Compound & Space group & Case & Method & Remark & Result \\
\hline
La5Ni6In11 & Cmmm & r2SCAN structure, axes c < a < b & HSE06 hybrid DFT & - & areal ballistic conductance for transport normal to the (001) plane 0.245 ×10¹⁵ S/m²; areal ballistic conductance for transport normal to the (100) plane 0.104 ×10¹⁵ S/m²; areal ballistic conductance for transport normal to the (010) plane 0.0981 ×10¹⁵ S/m²; areal ballistic conductance for transport normal to the (110) plane 0.105 ×10¹⁵ S/m²; areal ballistic conductance for transport normal to the (101) plane 0.239 ×10¹⁵ S/m²; areal ballistic conductance for transport normal to the (011) plane 0.238 ×10¹⁵ S/m² \\
bare amorphous InGaZnO4 & - & Ga atom (bonded to 3 C, and to O of the surface) of intact adsorbed GaMe3, coverage 0.86 per nm² & PBEsol ΔSCF on r²SCAN+rVV10 geometries & its lab check passed, but had no case like this; one small patch, and a learned potential made the glass; its calibration, in a metal, may not carry over; at best metastable, as a reacted form is lower & EB(Ga 2p3/2) (adsorbate-free surface E_vac = 0, calibrated to one experimental line) 1122.08 eV \\
bare W(110) & - & reaction MoO2(acac)2 → MoO2(acac)* + acac* (MoO2(acac)2 = bis(acetylacetonato)dioxomolybdenum), 1.48 nm² cell, gas at 10 Pa & transition-state theory on optB88-vdW//r²SCAN+rVV10 & r2SCAN+rVV10 missed its lab check on sticking probabilities; a higher saddle may lie on the way; other bonds change too; the adsorbed molecule has a nearly broken bond; with estimated vibrations & base-10 logarithm of the unimolecular rate constant from the adsorbed state in s⁻¹ at 250 °C 8.6 \\
gaseous ZrCl4(py) & - & name: tetrachloro(pyridine)zirconium & binary-encounter-Bethe (BEB) theory on Hartree-Fock orbitals with an ωB97M-V threshold & not checked against measurements; Hartree-Fock's electronic state may differ from DFT's & peak electron-impact total ionization cross section (TICS) 26.6 Å²; electron ionization (EI) cross-section peak energy 75 eV \\
Ba-substituted perovskite SrZrO3 (6 Ba on Sr sites per 8 formula units) & - & single stress-free SQS, space group P21/m, pseudocubic axes a ≤ b ≤ c, single-domain response at 0 K and constant strain & DFT-LDA & the same calculation in r2SCAN+rVV10 missed its lab check & isotropic average of the static dielectric tensor 44.1; static k-value in the a direction 45.7; static dielectric tensor component εbb 46.8; static permittivity εc 39.8 \\
β′-AgZn & Pm-3m & - & RPBE + Boltzmann transport & the same calculation in r2SCAN missed its lab check & electron mean free path λ at 295 K, from the ρλ product and the phonon-limited resistivity 11.8 nm; current-weighted electron mean free path at 295 K 12.2 nm \\
amorphous In-Ga-Zn oxide (In:Ga:Zn = 5:1:3) & - & O atom (bonded to 3 In and 1 Zn at 1.98 to 2.39 Å), defect-free, quenched sample 2 & r2SCAN meta-GGA & such values missed their lab check; a learned potential made the glass & C_Q(¹⁷O) 2.97 MHz; electric field gradient asymmetry parameter 0.81 \\
GeS2 (amorphous) & - & reaction S-S + HF → S-F + H-S of one molecule with one S-S bond, at one 2.06 Å bond picked for a low transition state, with the attacked S bonded to 2 S, and the leaving S to 1 S and 1 Ge at an angle of 96° to the bond & r²SCAN on r²SCAN+rVV10 geometries & the same calculation in r2SCAN+rVV10 missed its lab check on reaction energies; a learned potential made the glass & energy change on reaction, starting from the free gas and the gas-free glass (negative when favoured) 1.35 eV \\
orthorhombic YCoC2 & Amm2, No. 38 & relaxed using the r2SCAN functional, a the shortest axis and c the longest & HSE06 hybrid DFT & - & average Fermi velocity 3.05 ×10⁵ m/s \\
the reaction MoO2F2* + Al* → MoO2F* + AlF* on Mo(110) & - & - & optB88-vdW//rev-vdW-DF2 & this method puts whole depositions too far uphill & ΔEr (each adsorbed species calculated separately) -0.93 eV \\
gas-phase dissociative attachment (e + ScH2(OH) → OH⁻ + ScH2) & - & - & r²SCAN-D4//ωB97X-D3(BJ) & not checked against measurements & thermochemical reaction threshold ΔE(0 K) 3.88 eV \\
electron-impact ion-pair formation from gas-phase PO(OH) yielding PO⁺ and OH⁻ & - & - & B2GP-PLYP-D3(BJ)//ωB97X-D3(BJ) & not checked against measurements & thermochemical reaction threshold ΔE(0 K) 11.30 eV \\
the aqueous cleavage of the Si-O bond of Si(CH3)3-OSiH3 (a cluster model of a low-k organosilicate) by H2O2 (keeping its O-O bond) & - & 3 further explicit waters, etchant at 1 mol/L, associative path & r²SCAN-D4/SMD//B3LYP-D4 & this method missed its lab check; in ωB97M-V/SMD it lies below a neighboring minimum, so is no barrier from that side & Gibbs free energy of the first transition state (Si-O bond formation and 2 H transfers) relative to the separated reactants at 25 °C 121.5 kJ/mol; Gibbs free energy ΔG at 25 °C of the second transition state, involving cleavage of the Si–O bond and 2 hydrogen transfers, referenced to infinitely separated reactants 119.0 kJ/mol \\
(31-40) 180° domain wall in wurtzite AlN & - & stepped IDB* (a kink each 3½ cells), propagating through movement of those kinks, under +5% c-plane biaxial strain & HSE06 on r²SCAN+rVV10 geometries & not checked against measurements; small changes of the gap are unreliable & computed band gap (of a single domain, on the supercell's k-mesh) 4.60 eV; computed band gap (with the walls, on the supercell's k-mesh) 4.51 eV; valence band maximum referenced to the monodomain VBM 0.06 eV; Ec − Ec(single domain) -0.03 eV \\
hydroxylated β-Ga2O3(010) at a terminal OH coverage of 5.8 nm⁻² and a bridging OH coverage of 5.8 nm⁻² & - & Hf atom (in Cl3Hf; bonded to 3 Cl, and to 3 O of the surface) of the adsorbed product of the step O-H* + HfCl4 → O-HfCl3* + HCl, adsorbed at an areal density of 0.73/nm² & r²SCAN+rVV10 & the product may have lower forms & shortest Hf-Cl bond distance 2.38 angstrom; longest Hf–Cl bond length 2.44 angstrom; shortest Hf(adsorbate)–O(surface) bond length 2.04 angstrom; longest Hf–O(surf) bond length 2.19 angstrom; height above the topmost non-hydrogen atom of the adsorbate-free surface 0.3 angstrom \\
gas-phase reaction AlH3(AsH3)⁻ (weakly bound complex) → AlH3⁻ + AsH3 & - & - & ωB97M-V//ωB97X-D3(BJ) & not checked against measurements & dissociation energy (T = 0 K) 0.77 eV \\
α-quartz SiO2 & P3221 & Pt on Si's site, net spin 2 μB at charge 0 and 1 μB at charge -1 & DD-r²SCAN & - & (0/-) thermodynamic transition level above the valence band edge 4.72 eV; (0/-) thermodynamic transition level below the conduction band edge 5.86 eV \\
gaseous MoCl3(PMe3) & - & name: trichloro(trimethylphosphine)molybdenum & ωB97X-D3(BJ) & a ground state's spin is unsure & Hirshfeld charge q(Mo) 0.46 e; charge on each chlorine atom by Hirshfeld partitioning -0.28 e; Hirshfeld charge on the trimethylphosphine ligand 0.40 e; net Hirshfeld spin population at the Mo site 2.41; lowest Hirshfeld spin population on a single Cl atom 0.13; highest Cl Hirshfeld spin population 0.17 \\
B-Ta2O5 & C2/c, No. 15 & P_Ta & HSE06 hybrid DFT & this charge state isn't settled & d_min(P–O), q = +2 1.51 angstrom; off-center distance of the P dopant, charge state +2 0.66 angstrom; d_min(P–O), q = 0 1.50 angstrom; off-center distance of the P dopant, charge state 0 1.62 angstrom; d_min(P–O), q = -2 1.60 angstrom; off-center distance of the P dopant, charge state -2 0.44 angstrom \\
bare monoclinic ZrO2(-111) & - & Si atom (bonded to N and 3 C; one of 2 alike) of intact adsorbed SiMe3(NHSiMe3), coverage 0.75 per nm² & PBEsol ΔSCF on r²SCAN+rVV10 geometries & its lab check passed, but had no case like this; at best metastable, as a reacted form is lower & EB(Si 2p3/2) (adsorbate-free surface E_vac = 0, calibrated to one experimental line) 105.97 eV \\
gas-phase dissociation GaMe3(NCMe) → GaMe2(NCMe) + CH3 & - & NCMe: acetonitrile & B2GP-PLYP-D3(BJ)//ωB97X-D3(BJ) & not checked against measurements & bond dissociation energy at 0 K 3.28 eV \\
gas-phase dissociation Htriaz → (CH3)2CHNN + NHiPr & - & parent molecule: 1,3-diisopropyltriazene & B2GP-PLYP-D3(BJ)//ωB97X-D3(BJ) & not checked against measurements & bond dissociation energy at 0 K 1.91 eV \\
Pca2_1 HfO2:Ce (6.25% of cation sites) with the dopants placed in successive adjacent cation planes perpendicular to the polar phase's c axis & - & σ = 0, Hf30Ce2O64 supercell & HSE06 hybrid DFT & not checked against measurements & unit-cell edge length a 5.265 angstrom; lattice constant b 5.061 angstrom; cell parameter c 5.087 angstrom \\
an O vacancy near the interface of amorphous Al2O3 on amorphous InGa3Zn2O8 & - & 1.2 Å into the amorphous Al2O3 from interface 2, at a site bonded to 3 Al, Fermi level at the VBM of amorphous InGa3Zn2O8, against O2 molecules & HSE06 hybrid DFT & one site in one model; not checked against measurements & defect formation energy E_f for q = 0 6.28 eV \\